Computed values

compound & space group & system & functional & remark & result \\
\hline
a shorted capacitor of polar (Pca21) HfO2 (111) between Ru(0001) electrodes & - & 6 cation planes thick, hcp Ru strained to fit the film, abrupt single-domain model, polarization counted from cubic fluorite, with 1 O removed for each outermost cation at its top interface, polarized away from the top interface & PBEsol on r2SCAN+rVV10 geometries & not checked against measurements & top-interface n-type SBH change from its stoichiometric value -0.20 eV \\
non-crystalline InGaZnO$_{4}$ & - & O atom (bonded to 2 Ga and 1 Zn; 3.18 Å from the defect) at an O vacancy with one H 4.0 Å away (charge -1; as H on metal; the missing O was bonded to 1 In, 1 Ga and 1 Zn; the metals nearest to the vacant site are Ga at 1.4 Å, In at 1.7 Å, Zn at 2.2 Å, Zn at 3.3 Å and In at 3.5 Å) & HSE06 on r2SCAN geometries & such values missed their lab check; a learned potential made the glass; metals trap two of the electrons, and in HSE06 such forms are almost never as stable as charge +1 & ¹⁷O QCC (C_Q) 4.08 MHz \\
borophosphosilicate glass with three B and two P to 14 Si (modelled as Si28B6P4O75) & - & reaction B-O + HBr → B-Br + H-O of one molecule with one B-O bond, at one 1.36 Å bond picked as typical, with the attacked B bonded to 3 O, and the leaving O to 1 B and 1 Si at an angle of 137° to the bond & rev-vdW-DF2 on r2SCAN+rVV10 geometries & not checked against measurements; the glass is a bond-switching model & reactant complex energy with respect to the isolated molecule and the empty glass 0.28 eV \\
a-InGaZnO (In:Ga:Zn = 2:1:3) & - & O atom (neighbours Ga at 1.84 Å (which has 4 O), Zn at 1.87 Å (4 O), In at 2.19 Å (6 O); 2.65 Å from the defect) at an O vacancy (charge +2; the missing O was bonded to 2 In and 1 Zn; nearest metals In at 2.3 Å, In at 2.5 Å, Zn at 2.8 Å, Ga at 2.9 Å and Ga at 3.0 Å) & HSE06 on r2SCAN geometries & such values missed their lab check; a learned potential made the glass & ¹⁷O QCC (C_Q) 5.35 MHz; quadrupolar asymmetry parameter η$_{Q}$ 0.59 \\
conversion of adsorbed Ru(acac)3 into adsorbed Ru(CH$_{3}$C(O)CHC(CH$_{2}$)O)(acac)2 plus adsorbed H on Ru(0001) covered beforehand with 15.7 Zn per nm² & - & 1.59 nm² cell, acac: acetylacetonate & RPBE//rev-vdW-DF2 & it binds differently on the clean surface & change in apparent activation energy relative to the clean surface, both measured from the gas phase 2.09 eV \\
intermediate 2 of the aqueous Si(OH)$_{3}$-OSi(OSiH$_{3}$)$_{3}$ + H$_{3}$PO$_{4}$ reaction (Si-O bond breaking, cluster model of SiO$_{2}$) & - & 3 further explicit waters, etchant at 1 mol/L, associative path; at this point: adduct & ωB97M-V/SMD//B3LYP-D4 & - & Si–O(leaving group) Wiberg bond index 0.33; IAO partial charge of the central Si 1.88 e; intrinsic atomic orbital (IAO) charge of the departing oxygen -0.83 e \\
B1 TiC & - & Be atom occupying a Ti lattice site & r2SCAN & not checked against measurements & defect relaxation volume -1.2 Å3; slope of the defect formation energy versus biaxial strain in the (001) plane (tensile positive) 29 meV/%; dE_f/dε (uniaxial stress ∥ [100], tensile ε > 0) 12 meV/% \\
CH$_{3}$CH(CH$_{3}$)NCHCHNC(CH$_{3}$)CH$_{3}$* → CH$_{3}$CH(CH$_{3}$)NCHCHNC(CH$_{2}$)CH$_{3}$* + H* on the Ni/Si-terminated NiSi(010) surface (lattice parameters b < a < c) & - & - & optB88-vdW//rev-vdW-DF2 & the same calculation in rev-vdW-DF2 missed its lab check & reaction barrier measured from the adsorbed reactant 0.98 eV \\
wurtzite AlN & No. 186 & Zn atom occupying an Al lattice site, charge 0, spin 1/2, about C3v symmetry, nucleus: Al with 4 N at 1.89 to 1.90 Å, 2.89 Å from the atom with the most spin & PBEsol on HSE06 geometries & the isotropic part lacks core polarization & a$_{iso}$(²⁷Al) 4.27 MHz; ²⁷Al dipolar hyperfine coupling b (A$_{∥}$ = a$_{iso}$ + 2b) 0.37 MHz \\
amorphous HfAl2O5 & - & reaction Hf-O + H2 → Hf-H + H-O of one molecule with one Hf-O bond, at one 2.09 Å bond picked for a low transition state, with the attacked Hf bonded to 6 O, and the leaving O to 2 Al and 1 Hf at angles of 99° and 111° to the bond, at the transition state & r2SCAN+rVV10 & a learned potential made the glass; other bonds change too; the attacked bond doesn't fully break & Bader charge on the attacked Hf atom 2.66 e; Bader charge of the leaving oxygen -1.49 e; q$_{Bader}$(attacking H of the molecule) -0.67 e; Bader charge on the transferred H atom 0.58 e \\
a-SiO$_{2}$ (4.1 OH/nm²) & - & reaction O-Si(NCO)3* + H2O → O-Si(NCO)2(OH)* + HNCO (co-reactant's ligand exchange; following O-H* + Si(NCO)4 → O-Si(NCO)3* + HNCO; the grafted Si is bonded to one O of the surface), 1.45 nm² cell & transition-state theory on HSE06-D3(BJ)//r2SCAN+rVV10 & r2SCAN+rVV10 missed its lab check on barriers; a higher saddle may lie on the way; one patch of a glass that a learned potential made & common logarithm of the reaction rate in s⁻¹ per open site under 1 Torr of reactant gas at 100 °C -3.5; common logarithm of the reaction rate in s⁻¹ per open site under 1 Torr of reactant gas at 200 °C -2.6; common logarithm of the reaction rate in s⁻¹ per open site under 1 Torr of reactant gas at 300 °C -2.1; common logarithm of the reaction rate in s⁻¹ per open site under 1 Torr of reactant gas at 400 °C -1.7; base-10 logarithm of the forward reaction rate constant (s⁻¹) from the adsorbed complex at 100 °C 0.6; base-10 logarithm of the forward reaction rate constant (s⁻¹) from the adsorbed complex at 200 °C 2.6 \\
cubic BN & - & Ti atom occupying a B lattice site, charge -1, spin 1, about Td symmetry, nucleus: Ti with 4 N at 1.89 Å, part of the defect and with the most spin & r2SCAN on HSE06 geometries & transition-metal guests' couplings missed their lab check; the orbital term is left out, and may be large; in a test radical the isotropic part was over 25% off the all-electron value & dipolar hyperfine constant T for ⁴⁷Ti (A∥ = a$_{iso}$ + 2T) 0.00 MHz \\
amorphous Si$_{3}$N$_{4}$ slab bearing 4.3 NH$_{2}$ and 4.3 NH per square nanometer of surface & - & etch step (*N)SiF3 + HF(g) + HF(g) → *NH + HF(g) + SiF4(g) (HF breaking the last Si-N back bond, with a second HF as the proton's relay; once the site has reacted with 2 HF), at the Si that starts bonded to F at 1.57, F at 1.58, F at 1.59 and N at 1.68 Å, whose 1.68 Å bond breaks, 1.16 nm² cell & HSE06-D3(BJ)//r2SCAN+rVV10 & not checked against measurements; one patch of a glass that a learned potential made; one site of one small amorphous model; the reference surface relaxed to a lower form; the surface is metastable, as it has a lower form & reaction energy E$_{rxn}$ (separated reactants to separated products, best of the sites sampled) -0.67 eV \\
monoclinic ZrO$_{2}$ & - & Cl atom occupying an O lattice site neighboring a Ga atom occupying a Zr lattice site, charge -1, spin 1/2, on the O site with 3 Zr at a mean 2.09 Å, about C1 symmetry, nucleus: O with 4 Zr at 2.12 to 2.30 Å, 2.12 Å from the atom with the most spin & HSE06 & this charge is never the stable one & a$_{iso}$(¹⁷O) 1.22 MHz; electron–nuclear dipolar coupling constant T for ¹⁷O (A∥ = A$_{iso}$ + 2T) -6.58 MHz; atomic spin population (Voronoi partitioning) 0.073 electrons; PAW-sphere p spin population of the atom 0.015 electrons \\
Mo atom inserted into amorphous TeO$_{2}$ & - & charge 0, mean over cells' lowest sites & PBEsol on r2SCAN geometries & not checked against measurements; a learned potential made the glass & solution energy relative to bulk Mo -1.92 eV; E$_{sol}$ (ref. free Mo atom) -9.03 eV \\
distorted cubic TaN(100) without adsorbates & - & Si atom (bonded to 2 H and N, and to N of the surface) of intact adsorbed trisilylamine, coverage 0.65 per nm² & PBEsol ΔSCF on r2SCAN+rVV10 geometries & its lab check passed, but had no case like this; the thin slab distorts; the surface is metastable, as it has a lower form; the slab is probably too thin, so it may be 0.4 eV off; at best metastable, as a reacted form is lower; a bond of the surface opens & Si 2p3/2 binding energy (referenced to the Fermi level, calibrated to one measured line) 101.41 eV \\
interstitial H near the interface of SiO2 on the polar faces of Al0.25Ga0.75N & - & 0.0 Å into the amorphous SiO2 from interface 2, the N face, (000-1), of Al0.25Ga0.75N against SiO2, bonded to 1 O at charge +1, bonded to 1 N at charge -1 & HSE06 & one site in one model; the H stays a proton, with its electrons on the stack's own atoms; its depth differs with its charge; this method missed its lab check & (+1/-1) charge transition level above the VBM of Al$_{0.25}$Ga$_{0.75}$N 3.11 eV; energy from the +1/-1 defect transition level up to the Al$_{0.25}$Ga$_{0.75}$N CBM 0.61 eV; ε(+1/-1) − E$_{VBM}$, a-SiO$_{2}$ 3.97 eV; trap depth below the conduction band of amorphous SiO$_{2}$, +1/-1 transition 3.50 eV \\
reaction of H$_{3}$PO$_{4}$ with Hf(OH)$_{2}$F–OHf(OH)$_{3}$ (model compound for HfO$_{2}$) that cleaves the Hf–O linkage in aqueous solution & - & 3 further explicit waters, etchant at 1 mol/L, a path on which the metal first binds the new group & ωB97M-V/SMD//B3LYP-D4 & this method missed its lab check; includes the metal's uptake of water; the metal may hold too few waters; forms with a further bridge, which can be much lower, were left out & product complex (PC) electronic energy relative to infinitely separated reactants -207.8 kJ/mol \\
Si–O bond scission of Si(CH$_{3}$)$_{2}$–O by aqueous H$_{3}$PO$_{4}$ in cyclic Si(CH$_{3}$)$_{2}$O(SiH$_{2}$O) (cluster model for a low-dielectric-constant organosilicate) & - & 3 further explicit waters, etchant at 1 mol/L, associative path & r2SCAN-D4/SMD//B3LYP-D4 & this method missed its lab check; the change with temperature is unreliable & base-10 logarithm of the per-bond Eyring rate in s⁻¹ at 80 °C and an etchant concentration of 1 mol L⁻¹ 3.9; base-10 logarithm of the per-bond Eyring rate in s⁻¹ at 160 °C and an etchant concentration of 1 mol L⁻¹ 3.8 \\
interstitial O near the interface of SiO2 on Si(001) (model 2) & - & 5.7 Å into the amorphous SiO2 from interface 2, bonded to 1 O + 1 Si at charge 0, bonded to 2 Si at charge -2 & r2SCAN & one site in one model; the same calculation in HSE06 missed its lab check & E(0/-2) − E$_{V}$, with E$_{V}$ of Si 0.27 eV \\
amorphous In-Ga-Zn oxide (In:Ga:Zn = 10:1:1) & - & O atom (bonded to 3 In at 2.05 to 2.12 Å), defect-free, quenched sample 7 & r2SCAN & such values missed their lab check; a learned potential made the glass & ¹⁷O QCC (C_Q) -5.06 MHz; quadrupolar asymmetry parameter η$_{Q}$ 0.85 \\
In2O3 (Ia-3) with Ce on 3.12% of the In sites (9.5×10²⁰ cm⁻³) & - & periodic array of neutral dopants, site beside 6 O, at the undoped r2SCAN lattice, site symmetry 2, no spin-orbit coupling & LAK on r2SCAN geometries & not checked against measurements; another form is close in energy, and other methods may prefer it; dopant states pin the Fermi level, so the carrier count is an estimate & mean energy of the minority-spin Ce f level in the conduction band (above the valence band edge) 4.51 eV; bottom of the minority-spin Ce f level in the conduction band (above the valence band edge) 4.06 eV; top of the minority-spin Ce f level in the conduction band (above the valence band edge) 4.73 eV; filling of the minority-spin Ce f level in the conduction band 0.0 %; share on Ce of the minority-spin Ce f level in the conduction band 88 % \\
ordered ZnSe$_{0.25}$S$_{0.75}$ & No. 215 & H atom occupying a Se lattice site, an ordered alloy, with the pure elements as reservoirs & HSE06 & not checked against measurements & ΔH$_{f}$ (E$_{F}$ = E$_{VBM}$ + E$_{g}$/2) 2.91 eV; preferred defect charge q with the electron chemical potential at mid-gap 1 e; defect formation energy ΔH$_{D}$,q (q = +1, E$_{F}$ = E$_{V}$) 1.39 eV; defect formation energy ΔH$_{D}$,q (q = -1, E$_{F}$ = E$_{V}$) 6.05 eV \\
Ta$_{4}$N$_{3}$ & No. 139 & Sb atom occupying a Ta lattice site, vacancy-ordered rock-salt structure, the lowest of the inequivalent sites & optB86b-vdW on r2SCAN geometries & not checked against measurements & defect formation energy of dissolved Sb, chemical potentials fixed by bulk Sb and bulk Ta 4.55 eV \\
short-circuited capacitor of tetragonal P4mm PbZr$_{0.5}$Ti$_{0.5}$O$_{3}$(001) with O-terminated IrO$_{2}$(101) electrodes & - & 11 cation planes thick, ending in PbO, ordered alloy, rutile IrO2 strained to fit the film, single domain & spin-polarized r2SCAN+rVV10 on geometries relaxed without spin & the same calculation in r2SCAN+rVV10 missed its lab check; the electrode is strained by up to 5.9%; an interface reacted; includes any change in the interface's bonding & ferroelectric modulation of the electron barrier height (polarisation away from minus towards the electrode) 0.48 eV \\
a-ZrO$_{2}$/a-Al$_{2}$O$_{3}$ stack & - & Zr atom (bonded to 4 O at 1.96 to 2.12 Å; 2.0 Å from the defect's centre; 0.7 Å into the amorphous ZrO2 from the interface) at an O vacancy (charge 0; 1.1 Å into the amorphous Al2O3 from the interface) in a stack & PBEsol ΔSCF on HSE06 geometries & atoms' shifts narrowly missed their lab check; one small model of the interface & core-level shift (CLS) of Zr 3d from its mean binding energy inside the pristine (defect-free) amorphous ZrO$_{2}$ -0.73 eV; initial-state Zr 3d CLS vs. the mean line of the defect-free a-ZrO$_{2}$ interior -0.57 eV; Zr 3d CLS, screening part (ref. mean line inside defect-free a-ZrO$_{2}$) -0.16 eV \\
reaction Mo((CH3)3CN)2(N(CH3)2)2* → Mo(CH3C(CH2)(CH3)N)((CH3)3CN)(N(CH3)2)2* + H* on Mo(321) precovered with 3.0 N(CH3)2 per nm² & - & 1.67 nm² cell & rev-vdW-DF2 & this method missed its lab check on clean surfaces' barriers; the program warned about an electronic state; an adsorbed state may be short-lived & reaction barrier measured from the adsorbed reactant 0.53 eV \\
GaN & No. 186 & primary knock-on gallium atom, wurtzite structure, bonded to 4 N, 192-atom cell at 0 K, kicked about 3° off [10-10], 59° from pointing at a bonded neighbour, on a line that passes 0.6 Å from the N atom 3.7 Å ahead, one trajectory after a recoil of 51.4 eV & HSE06 on r2SCAN geometries & not checked against measurements & maximum potential energy along the trajectory relative to the perfect crystal 39.21 eV \\
Pd$_{2}$Si & No. 189 & Sb in solid solution, rich limits set by the pure elements or spontaneous vacancies, ignoring other compounds & optB86b-vdW on r2SCAN geometries & the same calculation in r2SCAN missed its lab check; this route is in doubt & Pd-rich equilibrium activation enthalpy of diffusion via V_Pd, with its most stable site as the zero of energy 5.60 eV; equilibrium activation energy for diffusion by the Pd vacancy mechanism, relative to its most stable site (Si-rich limit) 1.56 eV \\
oxidation by aqueous H$_{2}$O$_{2}$ plus NH$_{3}$ of the Si-Si back bond of SiF-Si at a corner of an H-capped Si10 cluster ((111) model) & - & 3 further explicit waters, etchant at 1 mol/L, its parts already together, multistep oxidation & B3LYP-D4/C-PCM & this method missed its lab check & free energy difference at 25 °C between the two points that fix the ωB97M-V barrier (upper minus lower) 46.1 kJ/mol \\
zinc-blende Si$_{0.5}$Ge$_{0.5}$ & - & Au atom occupying a Si lattice site, an ordered alloy, charge 0, spin 1/2, about Cs symmetry, nucleus: Si with 4 Ge at 2.38 to 2.41 Å, 2.38 Å from the atom with the most spin, mean of 2 alike & HSE06 & not the lowest state that a search found; the ground state is unsure; sensitive to the k-mesh; the isotropic part lacks core polarization & isotropic part of the ²⁹Si hyperfine tensor -11.7 MHz; A$_{dip}$(²⁹Si) (A∥ = A$_{iso}$ + 2A_dip) -4.37 MHz \\
NiO (100) surface, no adsorbates & - & ligand transfer O* + SF4 → O-SF3* + F*, which hands F to a top Ni atom (originally bonded to 5 O), 1.38 nm² cell & r2SCAN+rVV10 & - & F-Ni separation at the saddle point (bond formed in the reaction) 1.85 Å; S-O separation at the saddle point (bond formed in the reaction) 1.62 Å; S-F separation at the saddle point (bond broken in the reaction) 2.51 Å; ω$_{imag}$ at the TS, lower bound on its absolute value 151 1/cm \\